| formula | symmetry | case | theory | remark | core-level Te 3d binding-energy shift (relative to Te on Si's site at charge +2) [eV] | initial-state part of the Te 3d shift (relative to Te on Si's site at charge +2) [eV] | final-state (screening) part of the Te 3d shift (relative to Te on Si's site at charge +2) [eV] |
|---|---|---|---|---|---|---|---|
| diamond cubic Si | Fd-3m | N on Si's site next to Te on Si's site, charge +1, atom: Te with 3 Si at 2.57 Å and 1 N at 3.11 Å, part of the defect | r2SCAN ΔSCF | such values missed their lab check, which had only other elements; one k-point can split like atoms by about 0.3 eV | -1.03 | -1.16 | 0.13 |